1. neutral aqueous hydrolysis of Si(OH)$_{2}$F-F at the Si–F bond, 3 additional explicit water molecules, pure water, associative mechanism: ωB97M-V/SMD//B3LYP-D4 (remark: this method missed its lab check) ΔE$_{el}$(separated reactants → product complex) -25.4 kJ mol⁻¹
2. clean NiAl(110), MoCl5 adsorbed on a full inhibitor layer of aniline (bound by aniline → C6H6N* + ½ H2; 4.3 per nm²), 0.92 nm² of surface per supercell: transition-state theory on rev-vdW-DF2//r²SCAN+rVV10 (remark: not checked against measurements; the adsorbed precursor is ionized, so this holds only at about one per cell; with estimated vibrations) Arrhenius desorption activation energy of the intact molecule at 400 °C 0.60 eV, log10 of the molecular desorption rate constant in s⁻¹ at 250 °C 11.0, log10 of the molecular desorption rate constant in s⁻¹ at 400 °C 12.3, log10 of the molecular desorption rate constant in s⁻¹ at 550 °C 13.1
3. the reaction NH* → H* + N* on Mo(111): rev-vdW-DF2 N-H bond length in the transition state (breaking bond) 1.36 Å, rigid-slab imaginary frequency at the first-order saddle point, given as a positive number 1301 cm^-1, net charge on the adsorbate at the saddle point (Bader partitioning) -1.24 e, ΔZPE‡ (forward) -0.18 eV
4. gaseous C2F5CH=CH2, name: 3,3,4,4,4-pentafluoro-1-butene: r²SCAN-D4//ωB97X-D3(BJ) adiabatic ionization potential 10.57 eV
5. silicon (space group Fd-3m) substitutionally doped with aluminum to 3.9×10²⁰ atoms/cm³ (0.781 atomic percent), periodic neutral impurities, r2SCAN lattice of the undoped host, spin-orbit coupling neglected: LAK on r²SCAN geometries (remark: not checked against measurements) E$_{VBM}$ − E$_{F}$ (pristine host, rigid bands, equal hole concentration) 0.163 eV, N(E$_{F}$) of the undoped host with rigid bands at the same hole concentration 3.7e+21 per eV per cm³
6. monoclinic gallia, Fe$_\text{Ga}$, Ga site type: 6 × O at mean 2.00 Å, spin polarization 5 μB at q = 0 and 4 μB at q = -1: r²SCAN (remark: one charge would lose its carrier to a band; this level is far from its measurements) generalised configuration coordinate offset ΔQ between the 0 and -1 charge states 1.27 amu^½ Å, maximum atomic displacement between charge states 0 and -1 0.11 Å
7. clean monoclinic HfO$_{2}$(001) surface, C atom (in C2H3O; bonded to O and C, and to O of the surface) of reacted acetic acid (split into C2H3O (on Hf and O) and OH (on Hf)), at a coverage of 0.95/nm²: r²SCAN ΔSCF on r²SCAN+rVV10 geometries (remark: not checked against measurements; the surface is metastable, as it has a lower form; other products may be lower) initial-state contribution to the C 1s core-level shift relative to C bonded to 2 O and C in gas-phase AcOH 1.72 eV
8. gas-phase reaction SiCl3(CH2CH2CH3) + Si(OH)3(Si(OH)3) → Si(OH)3(SiCl2(CH2CH2CH3)) + SiCl(OH)3, second reactant: a molecular model of an oxygen vacancy, which is an Si-Si bond; surface modeled: silica: ωB97X-D3(BJ) reaction entropy ΔS$_{r}$ (298 K, 1 bar) 1.2 J/(mol K), ΔZPE_rxn -0.5 kJ mol⁻¹
9. gaseous GeF2Cl2, name: dichlorodifluorogermane: ωB97X-D3(BJ) zero-point energy correction 0.215 eV, lowest normal-mode frequency (harmonic) 140 cm^-1, highest harmonic frequency ω$_{max}$ 768 cm^-1
10. gas-phase dissociative electron attachment e⁻ + Mo(NtBu)F → MoF + NtBu⁻: ωB97M-V//ωB97X-D3(BJ) (remark: not checked against measurements) thermochemical reaction threshold ΔE(0 K) 4.39 eV
11. a-SiO$_{2}$/(010) β-Ga$_{2}$O$_{3}$ heterostructure, mean line of the regular O atoms inside the amorphous SiO2 in a stack: PBEsol on HSE06 geometries (remark: one small model of the interface) standard deviation of the initial-state O 1s core-level shift across atoms 0.16 eV
12. Pt in Fm-3m, interstitial F, in the lowest form on its migration path: PBEsol (remark: this method missed its lab check) diagonal component of the isotropic elastic dipole tensor, P$_{11}$ = P$_{22}$ = P$_{33}$ (positive for lattice expansion) 28.0 eV
13. the reaction cyclo[C(CH2CH3)(O)CCCHCH]* → CH3CH2C(C)(O)CHCHC* on Rh(211): optB88-vdW//rev-vdW-DF2 (remark: not checked against measurements) reaction energy E$_{rxn}$, non-interacting separate adsorbates -0.57 eV
14. the aqueous cleavage of the Si-Si bond of Si(SiH3)2(OH)-SiH3 (a cluster model of silicon) by HF with H3O⁺, 3 further explicit waters, etchant at 1 mol/L, its parts already together, associative path: ωB97M-V/SMD//B3LYP-D4 (remark: this method missed its lab check; the change with temperature is unreliable) ΔG‡ at 80 °C (maximum rise in G from the reactants or any prior minimum) 129.5 kJ mol⁻¹, log10 of the pseudo-first-order Eyring rate constant per bond in s⁻¹ at 80 °C and 1 mol/L preassociated etchant -6.3
15. GaAl$_{7}$N$_{8}$ in Cm, no. 8, Ta$_\text{Ga}$, ordered alloy: HSE06 d$_{NN}$(Ta–N) at q = -1 1.94 Å, Ta off-site displacement, q = -1 0.30 Å
16. amorphous InGaZnO4, O atom (bonded to 1 Ga and 2 Zn; to 1 Ga and 3 Zn without the defect; 3.80 Å from the defect) at interstitial H (charge -1; as a hydroxyl; nearest metals Zn at 2.2 Å, Ga at 2.4 Å, Ga at 2.6 Å, In at 2.7 Å and Ga at 3.1 Å): HSE06 on r²SCAN geometries (remark: such values missed their lab check; a learned potential made the glass; the structure isn't a minimum in HSE06; metals trap two of the electrons, and in HSE06 such forms are almost never as stable as charge +1; includes a lasting rearrangement of the glass) oxygen-17 quadrupolar coupling C_Q 4.40 MHz
17. bare WC(0001), ending in W, reaction Ru(EtCp)2 → C14H17Ru* + H* (by C-H scission; Ru(EtCp)2 = bis(ethylcyclopentadienyl)ruthenium) at a full inhibitor layer of aniline (bound by aniline → C6H6N* + ½ H2; 3.4 per nm²), less one molecule per cell,, 0.88 nm² cell, gas at 10 Pa: transition-state theory on optB88-vdW//r²SCAN+rVV10 (remark: not checked against measurements; assumes that the H is carried off; crowded by its periodic images; with estimated vibrations) log₁₀ of the net reaction rate per surface site (s⁻¹) at 150 °C, side reactions ignored 4.2, log₁₀ of the net reaction rate per surface site (s⁻¹) at 250 °C, side reactions ignored 4.1, log₁₀ of the net reaction rate per surface site (s⁻¹) at 350 °C, side reactions ignored 4.1
18. SiH$_{3}$ + OH abstraction channel of the gas-phase O + SiH$_{4}$ reaction: ωB97M-V//ωB97X-D3(BJ) (remark: this method missed its lab check on activation energies; a structure keeps a stray imaginary mode) enthalpy of activation at 298 K (triplet pathway, from separated reactants) 1.7 kJ mol⁻¹
19. the aqueous oxidation of the Si-C bond of Si(OH)3-CH2SiH3 (a cluster model of SiC or SiCO) by HO2⁻, 3 further explicit waters, etchant at 1 mol/L, multistep oxidation: ωB97M-V/C-PCM//B3LYP-D4 (remark: this method missed its lab check; the change with temperature is unreliable; probably too high, as this functional overestimates saddles with a long O-O bond) log10 of the reaction rate per bond in 1/s from the Eyring equation at 80 °C with 1 M etchant -4.8
20. the fcc Cu(111) / fcc Rh(111) junction, listed from the bottom up, coherent, strained by up to 3.1%, close-packed rows parallel: PBEsol (remark: the same calculation in r2SCAN missed its lab check; an idealized interface) interfacial work of adhesion, Rh overlayer on Cu 3.91 J m-2
21. gas-phase dissociation Te(OH)(OiPr)⁻ → Te(OH)⁻ + OiPr: ωB97M-V//ωB97X-D3(BJ) (remark: not checked against measurements) dissociation energy at 0 K 1.73 eV
22. gaseous Ru(OAc)⁺, triplet, cation of: (acetato)ruthenium: PBE0-D3(BJ)//ωB97X-D3(BJ) (remark: the singlet is spin-contaminated, so the true gap is probably about twice this) electronic energy difference (singlet minus triplet) 0.38 eV
23. beta-trisilicon tetranitride, Ir$_\text{i}$, in the q = -1 charge state: r²SCAN average Bader charge of 2 Si atoms 3.8 Å from the defect center 3.08 e, average Bader charge of 3 N atoms 4.0 Å from the defect center -2.30 e
24. SiH$_{3}$I adsorbed on Si-terminated TiSi$_{2}$(111) (Strukturbericht C54): rev-vdW-DF2 (remark: this method missed its lab check; a pose with a barely broken bond is lower; some starts fell apart, so it may be short-lived) adsorption energy E$_{ads}$ (negative = bound) -0.37 eV, E$_{f}$ [SiH$_{4}$(g)/HI(g)/H$_{2}$(g) reference] -1.02 eV
25. a-In–Ga–Zn–O with cation ratio In:Ga:Zn = 4:2:3, O atom (bonded to 1 In, 1 Ga and 2 Zn at 1.90 to 2.14 Å), pristine, quenched model 3: HSE06 on r²SCAN geometries (remark: such values missed their lab check; a learned potential made the glass) oxygen-17 quadrupolar coupling C_Q 1.55 MHz
26. a-In–Ga–Zn–O with cation ratio In:Ga:Zn = 1:1:2, O atom (bonded to 4 Zn; 2.52 Å from the defect) at an O vacancy (charge +2; the missing O was bonded to 1 In, 1 Ga and 2 Zn; nearest metals Zn at 1.7 Å, In at 2.3 Å, Ga at 2.5 Å, Zn at 3.1 Å and Zn at 3.3 Å): HSE06 on r²SCAN geometries (remark: such values missed their lab check; a learned potential made the glass; includes a lasting rearrangement of the glass) oxygen-17 quadrupolar coupling C_Q -1.60 MHz
27. reaction TiCp(NH)Cl2* → TiCpNCl2* + H* on N/Ti-terminated TiN(100): optB88-vdW//rev-vdW-DF2 (remark: this method puts whole depositions too far uphill) reaction energy E$_{rxn}$, non-interacting separate adsorbates 0.52 eV
28. isolated neutral N–N atom pair, lowest-lying state found, classical elastic scattering, repulsive part of the interaction, vs. relative kinetic energy: scalar-relativistic CCSD(T) (remark: not checked against measurements) momentum-transport cross section for collisions at 100 eV 1.11 Å², momentum-transport cross section for collisions at 300 eV 0.631 Å²
29. solid Ru(cod)(acac)2, molecular solid, space group: P21/c, formula units per primitive cell: 4: rev-vdW-DF2 (remark: this method missed its lab check on differences between like compounds; this functional's sublimation energies depend on the pseudopotentials) static sublimation energy without vibrational contributions 128.7 kJ mol⁻¹, ΔH$_{sub}$(298 K) estimated as ΔE$_{static}$ − 2RT 123.7 kJ mol⁻¹, crystal dissociation energy into unrelaxed monomers 134.5 kJ mol⁻¹, molecular relaxation energy (gas-phase minimum minus isolated molecule at its crystal geometry) -5.8 kJ mol⁻¹
30. Ge-doped layered hexagonal Al$_{0.75}$Sc$_{0.25}$N with charge-compensating cation vacancies (Ge on 6.25%, vacancies on 2.08% of cation sites), layers held flat, zero external stress, random alloy modelled by one Al$_{32}$Sc$_{12}$Ge$_{3}$N$_{48}$ SQS: PBEsol (remark: not checked against measurements) a-axis lattice constant 3.402 Å, unit-cell dimension along the c axis 4.267 Å
31. gas-phase reaction Cl2 → 2 Cl: a collision-limit estimate on PBE0-D3(BJ) with Lindemann falloff (remark: not checked against measurements) log10(k$_{max}$ / s⁻¹) at 300 °C in 100 Pa N$_{2}$, with k$_{max}$ an upper bound on the rate constant -15.1
32. adsorbate-free Ru(0001), band of the rock of CH3 bonded to Ru and Si (mixed with the rock of CH3 bonded to Si; the 3rd highest in wavenumber of 3 such; 3 modes per cell) at the reacting site before the step Cl* + SiMe3* → SiMe3Cl (earlier: SiMe3Cl dissociates at its bond to Cl), computational cell 1.0 nm² in area: rev-vdW-DF2 (remark: not checked against measurements) IR intensity per cell with the field normal to the surface 2.3 km/mol